## gaseous SbCl2(NMe2)⁻, doublet, anion of: dichloro(dimethylamido)antimony
ωB97X-D3(BJ) results
Hirshfeld spin population on the dimethylamido ligand: 0.12